Calculated properties

r2SCAN on HSE06 geometries gives a nearest-neighbor V_Ga–Mn_Ga pair in wurtzite GaN (space group P63mc, no. 186) (charge +1, spin 2, about C1 symmetry, nucleus: Ga with 4 N at 1.93 to 1.94 Å, 4.53 Å from the atom with the most spin) (remark: a state with opposed spins is lower; the ground state is unsure) a quadrupole coupling eQVzz/h of ⁶⁹Ga of 7.91 MHz and a net spin on the atom (in its Voronoi cell) of -0.004 electrons.